Formula & System & Theory & Remark & Result \\
\hline
Si₂Ge-back-bonded Ge dangling bond near the interface of SiO₂ with strain-free Si₀.₅Ge₀.₅(001) & located in Si₀.₅Ge₀.₅, interface 1 at a distance of 1.4 Å & DFT-HSE06 & one site in one model; this method failed its lab check on Si and SiC & transition level above valence band of amorphous SiO2 (0/-1) 4.89 eV; transition level below conduction band of amorphous SiO2 (0/-1) 2.58 eV \\
missing C atom near the interface of SiO₂ on the polar faces of 4H-SiC & 0.6 Å from interface 2 toward the 4H-SiC bulk, C face (0001̄) of 4H-SiC in contact with SiO₂, Si-coordinated site, CN = 4 & DFT-HSE06 & one site in one model; the defect moves or rebonds away from this site; this method missed its lab check & transition level above valence band of amorphous SiO2 (+1/0) 4.27 eV; transition level below conduction band of amorphous SiO2 (+1/0) 3.20 eV \\
O vacancy near the monoclinic-ZrO₂(001)/amorphous-SiO₂ interface & site 1.5 Å inside monoclinic ZrO₂, counted from interface 1, coordinated to 3 Zr & DFT-HSE06 & one site in one model; this method missed its lab check & transition level above valence band of amorphous SiO2 (0/-1) 5.44 eV; transition level below conduction band of amorphous SiO2 (0/-1) 2.03 eV \\
an O vacancy near the interface of amorphous HfO2 on amorphous SiO2 & 3.1 Å into the amorphous SiO2 from interface 1, at a site bonded to 2 Si & DFT-HSE06 & one site in one model; a metastable level; this method missed its lab check & transition level above valence band of amorphous SiO2 (+1/0) 3.11 eV; transition level below conduction band of amorphous SiO2 (+1/0) 4.36 eV \\
nitrogen vacancy (V_N) in the vicinity of the SiO₂/GaN(11̄00) interface & 3.4 Å from interface 2 on the GaN side, site with 4 Ga neighbors & DFT-HSE06 & one site in one model; a metastable level; this method missed its lab check & transition level above valence band of amorphous SiO2 (+2/+1) 1.76 eV; transition level below conduction band of amorphous SiO2 (+2/+1) 5.71 eV \\
interstitial H atom near the interface of a SiO₂ layer on Si(111) & 9.0 Å deep in the Si from interface 2, bonds to 2 Si at charge +1 vs. 1 Si at charge -1 & DFT-HSE06 & one site in one model; a metastable level; this method missed its lab check & transition level above valence band of amorphous SiO2 (0/-1) 4.29 eV; transition level below conduction band of amorphous SiO2 (0/-1) 3.19 eV \\
vacant O site near the boundary between non-crystalline SiO₂ and non-crystalline InGaZnO₄ & d = 0.3 Å from interface 1 into a-SiO₂, first shell 1 In / 1 Si / 1 Zn & DFT-HSE06 & one site in one model; one charge is only metastable; a nearby site is lower; a lower state of another sort isn't counted; not converged with the cell's size; this method missed its lab check & transition level above valence band of amorphous SiO2 (+2/0) 3.09 eV; transition level below conduction band of amorphous SiO2 (+2/0) 4.38 eV \\
H_i near the SiO₂/Si₀.₇₅Ge₀.₂₅(110) interface, Si₀.₇₅Ge₀.₂₅ strained to Si & site in a-SiO₂ at 5.2 Å from interface no. 2, bound to 1 O in the +1 state and to 1 Si in the -1 state & DFT-HSE06 & one site in one model; one charge is only metastable; its depth differs with its charge; this method missed its lab check & transition level above valence band of amorphous SiO2 (+1/-1) 4.88 eV; transition level below conduction band of amorphous SiO2 (+1/-1) 2.59 eV \\
H_i point defect near the interface of a-Al₂O₃ on a-SiO₂ & site in a-SiO₂ at 1.5 Å from interface no. 2, bound to 1 O in the +1 state and to 1 Al in the -1 state & DFT-HSE06 & one site in one model; a metastable level; the H stays a proton, with its electrons on the stack's own atoms; this method missed its lab check & transition level above valence band of amorphous SiO2 (0/-1) 3.20 eV; transition level below conduction band of amorphous SiO2 (0/-1) 4.28 eV \\
an O vacancy near the interface of orthorhombic Hf0.5Zr0.5O2(100) on amorphous SiO2 & 0.3 Å into the orthorhombic Hf0.5Zr0.5O2 from interface 1, at a site bonded to 1 Hf + 1 Si + 1 Zr & DFT-HSE06 & one site in one model; a metastable level; this method missed its lab check & transition level above valence band of amorphous SiO2 (+1/0) 3.64 eV; transition level below conduction band of amorphous SiO2 (+1/0) 3.83 eV \\